1. ScMnF5 [C2/c]: PBEsol+DMFT largest lasting moment of a d shell in the paramagnet 4.917 μB, largest instantaneous moment of a d shell 4.926 μB
2. (11$\bar{2}$0)-oriented CdHgSSe surface [P3m1], film thickness 8.5 Å: PBEsol+D3(BJ) ionization energy 5.78 eV
3. Cd$_{3}$MgO$_{6}$Zn$_{2}$ [R3]: HSE06 lattice constant a 5.892 Å, lattice constant c 16.80 Å
4. S$_{3}$Se$_{2}$Y$_{6}$ [C2/m], Hf on the Y site (Hf$_{Y}$) (next to 6 S), 1/18 substitution: r²SCAN lattice constant a 6.762 Å, lattice constant b 3.907 Å, lattice constant c 19.55 Å, mean distance from the doped site to its 6 nearest neighbours 2.660 Å, change in volume per atom -1.258 %
5. HgS$_{3}$Se$_{2}$Zn$_{4}$ [Imm2]: PBEsol volume 21.6 Å³/atom
6. (11$\bar{2}$0)-oriented CScSeY surface [R3m], film thickness 8.9 Å: HSE06 calculated band gap 1.25 eV
7. Cd3S2Se [Fdd2], Cl substituting for Se, 1 in 4: r²SCAN+D4 substitution energy 0.56 eV
8. HfO$_{6}$Pb$_{2}$Ti [Cm], neutral O vacancy (V$_{O}$) (site 4 of 4), 30-atom supercell, elemental reference states: HSE06 (remark: doubtful: it includes the strain energy of another functional's geometry) defect formation energy 5.32 eV
9. rubidium potassium calcium hydride RbKCaH4 [I4mm], (100)-oriented surface, 6.6 Å slab: HSE12s electron affinity 0.74 eV
10. Hf$_{2}$S$_{7}$SeSn$_{2}$ [P3m1], neutral Hf vacancy (V$_{Hf}$) (site 1 of 2), 36-atom supercell, elemental reference states: SevenNet-0 (machine-learned potential) (remark: doubtful: it includes the strain energy of another functional's geometry) defect formation energy 6.55 eV
11. ScPdP [Pnma], (001) surface, 7.4 Å film: HSE06 (remark: doubtful: it includes the strain energy of another functional's geometry) surface energy 1.90 J/m2
12. GaPdSrZn [R3m], neutral Pd vacancy (V$_{Pd}$), 32-atom supercell, elemental reference states: MACE-MPA-0 (machine-learned potential) defect formation energy 1.59 eV
13. Ge$_{2}$O$_{7}$SrZr [C2], N on the O site (N$_{O}$) (site 3 of 4), 1/21 substitution: DD-RSH-CAM calculated widest gap near the Fermi level 4.936 eV, calculated gap between filled and empty levels 4.936 eV, net spin moment of the cell 1 μB, largest spin moment on one atom 0.617 μB
14. (010)-oriented IrLa$_{2}$Pd surface [Amm2], film thickness 7.9 Å: r²SCAN work function 2.75 eV
15. Pb$_{4}$SSe$_{2}$Te [P2/m], neutral Te-on-Pb antisite defect (Te$_{Pb}$) (next to 1 S, 3 Se and 2 Te), 32-atom supercell, elemental reference states: LDA defect formation energy 1.65 eV
16. (001)-oriented CuGe$_{2}$Hf$_{2}$ surface [C2/m], film thickness 8.6 Å: HSE06 work function 3.90 eV
17. As$_{4}$FeLa$_{2}$Pd$_{3}$ [C222]: PBEsol (remark: not the ground state) lattice constant a 6.139 Å, lattice constant b 6.147 Å, lattice constant c 9.885 Å
18. Ag$_{3}$GaSr [I4mm], neutral Ga interstitial (Ga$_{i}$), 25-atom supercell, elemental reference states: r²SCAN defect formation energy 0.52 eV
19. F$_{6}$MnTi [R$\bar{3}$]: PBEsol+DMFT largest lasting moment of a d shell in the paramagnet 4.898 μB, largest instantaneous moment of a d shell 4.908 μB
20. (001)-oriented Ca$_{2}$CdO$_{3}$ surface [Immm], film thickness 15.0 Å: HSE06 surface energy 1.53 J/m2
21. K3In2Br5 [I4/mmm], (110) surface, 9.8 Å film: HSEsol (remark: doubtful: it includes the strain energy of another functional's geometry) surface energy 0.11 J/m2
22. (11$\bar{2}$0)-oriented BiCsSTe surface [R3m], film thickness 6.5 Å: LDA (remark: doubtful: it includes the strain energy of another functional's geometry) surface energy 0.46 J/m2
23. (110)-oriented Ni$_{4}$Pt$_{5}$ surface [I4/mmm], film thickness 22.7 Å: r²SCAN mean distance to the nearest neighbour 2.611 Å, distance between the film's outermost nuclei 20.83 Å, shortest distance between two atoms 2.534 Å
24. Au$_{2}$Pd$_{9}$Zn [P4/mmm], neutral Pd-on-Au antisite defect (Pd$_{Au}$), periodic cell with 24 atoms: OFR2 density of states within about 0.4 eV of the Fermi level 1.188 states/eV per atom
25. (010)-oriented AgF$_{8}$La$_{2}$ surface [C2/m], film thickness 5.6 Å: HSE06 work function 6.10 eV
26. Fe$_{3}$Ga$_{2}$Mn$_{3}$ [Pmmm]: r²SCAN density of states within about 0.4 eV of the Fermi level 0.611 states/eV per atom, spin polarisation near the Fermi level -55.67 %, largest spin moment on one atom 3.504 μB
27. (001)-oriented AlO$_{6}$Ta$_{2}$ surface [P4$_{2}$/mnm], film thickness 17.9 Å: r²SCAN+SOC ionization energy 5.14 eV
28. MgCd4O5 [I-4], (100) surface, 15.7 Å film: HSE03 ionization energy 6.18 eV
29. CrMoCN [P-3m1], (11-20) surface, 4.1 Å film: r²SCAN+rVV10 (remark: doubtful: it includes the strain energy of another functional's geometry) surface energy 3.41 J/m2
30. CuS$_{2}$SeY$_{4}$ [P2/m], Sc on the Y site (Sc$_{Y}$) (next to 2 Cu, 3 S and 1 Se), 1/16 substitution: r²SCAN density of states within about 0.4 eV of the Fermi level 0.505 states/eV per atom
31. MgPb3S4 [C2/m], Ga substituting for Mg, 1 in 6: r²SCAN substitution energy 2.82 eV
32. (100)-oriented AuPdSn$_{2}$Sr surface [P4/nmm], film thickness 7.0 Å: HSEsol calculated band gap 0.00 eV